Computed values

r2SCAN+rVV10 predicts that the band of the rock of CH3 bonded to Si (mixed with the antisymmetric Si-C stretch of CH3 bonded to Si; the 3rd highest in wavenumber of 3 such; 2 modes per cell) at the reacting site after the step SiMe3(NMe2) → SiMe3* + NMe2* on bare Si(100), with buckled dimers (p(2×2)) (1.2 nm² cell) (remark: not checked against measurements; this method's intensities are noisy on Si and Ge, and weak ones by twofold or more; the product may have lower forms) has an out-of-plane IR intensity per cell of 1.6 km/mol. RPBE predicts that an iridium substitutional on molybdenum in moly disilicide (MoSi<sub>2</sub>) in I4/mmm (remark: not checked against measurements) has a formation energy relative to the most stable Ir site in the extreme Mo-rich limit, where a native defect has zero formation energy of 1.74 eV, a formation energy relative to the most stable Ir site in the extreme Si-rich limit, where a native defect has zero formation energy of 0.00 eV and a ΔE<sub>f</sub> relative to the most stable Ir site (midpoint chemical potentials) of 0.00 eV. ωB97M-V//r2SCAN+rVV10 gives the reaction O-[C3H9Si]* + MoCp2H2 → O-MoH(C5H5)2* + [C3H9Si]H (MoCp2H2 = bis(cyclopentadienyl)dihydridomolybdenum) at a full inhibitor layer of (dimethylamino)trimethylsilane (bound by SiMe3(NMe2) + H* → SiC3H9* + C2H7N; 2.8 per nm²) on a-SiO<sub>2</sub> with a surface OH coverage of 4.1 per nm² (1.45 nm² cell) (remark: not checked against measurements; one patch of a glass that a learned potential made; the slab has a lower form) an E(adsorbed products) − E(separated reactants) of 1.14 eV and an overall reaction energy, separated reactants to separated products of 0.78 eV. r2SCAN gives As on C's site next to interstitial H in C in Fd-3m (in its lowest form at each charge) a relaxation volume in charge state 0 of 14.3 Å3, a rate of change of formation energy with (001) in-plane biaxial tensile strain at charge 0 of -720 meV/%, a lowest slope of formation energy vs. tensile strain among defect orientations, uniaxial stress along [110], charge 0 of -405 meV/% and a dE_f/dε for uniaxial stress ∥ [110] (ε > 0 in tension, q = 0, max. over orientations) of -305 meV/%. r2SCAN+rVV10//rev-vdW-DF2 gives CHC(ads) on Ru(10-15) (remark: the same calculation in rev-vdW-DF2 missed its lab check) a ΔE<sub>form</sub> (ref. CH<sub>4</sub>(g) and H<sub>2</sub>(g)) of 1.45 eV. r2SCAN gives an O atom (bonded to 1 In and 2 Ga; 3.05 Å from the defect) at an O vacancy holding one H (charge -1; as H on metal; the missing O was bonded to 1 In, 1 Ga and 2 Zn; nearest metals Zn at 1.8 Å, In at 2.0 Å, Ga at 2.2 Å, Zn at 2.3 Å and In at 3.4 Å) in a-InGaZnO<sub>4</sub> model prepared by cooling at 270 K/ps (remark: such values missed their lab check; a learned potential made the glass; it may ionize in a larger cell; metals trap two of the electrons, and in HSE06 such forms are almost never as stable as charge +1; includes a lasting rearrangement of the glass) a ¹⁷O QCC (C_Q) of 4.80 MHz and a quadrupole asymmetry parameter η of 0.43. r2SCAN gives Zr at the coincidence interface of Cu(111) with N-terminated TiN(111) (one solute atom per 0.66 nm², matched at 4:3 surface cells, rotated by 30°, TiN strained by -2.4% and -2.4%) (remark: this method missed its lab check; an idealized interface, with no sites tried inside the TiN; the two sides sheared, so it depends on the coverage) a Rice-Wang embrittlement energy per solute atom, signed negative for embrittlers and positive for cohesion enhancers, solute ending up on the Cu fracture surface of 2.29 eV and a segregation-induced change in ideal work of fracture per unit area, solute ending up on the Cu fracture surface of 0.55 J m⁻². scalar-relativistic PBE0 predicts that the F + Xe system (two neutral atoms in free space) (lowest electronic state found, head-on collision, by centre-of-mass energy) (remark: not checked against measurements) has a classical turning point at 1000 eV of 0.4914 Å and a classical turning point at 3000 eV of 0.3237 Å. optB86b-vdW predicts that parallel-stacked bilayer WS<sub>2</sub> along the AbA BcB → AbA CaC sliding path (at -4% biaxial strain, sites lettered from the bottom, anions in capitals) (remark: the same calculation in r2SCAN+rVV10 missed its lab check; sensitive to the choice of valence shells) has a shear DW width (FK model) of 5.08 nm. RPBE-D3//r2SCAN+rVV10 gives SiPh(OMe)3 adsorbed on amorphous Al2O3 with 7.2 OH per nm² (coverage 0.45 per nm², intact) (remark: not checked against measurements; one small patch, and a learned potential made the glass; the surface is metastable, as it has a lower form) an adsorbate binding energy E<sub>b</sub> (more negative = stronger binding) of -1.55 eV. r2SCAN + a Boltzmann size-effect model predicts that CrB-type vanadium monoboride in Cmcm ((111) top surface, current along [10-1], single crystal with fully diffuse surfaces) (remark: not checked against measurements; its bulk resistivity comes from a calculation that missed its lab check) has a thin-film resistivity at 295 K and 5 nm thickness of 23.9 μΩ cm, a thin-film resistivity at 295 K and 10 nm thickness of 17.8 μΩ cm and a thin-film resistivity at 295 K and 20 nm thickness of 14.4 μΩ cm. ωB97M-V//ωB97X-D3(BJ) gives the gas-phase fragmentation [RuH(CO)]⁺ → [RuH]⁺ + CO (remark: not checked against measurements; a ground state's spin is unsure) an energy change on dissociation at 0 K of 2.31 eV.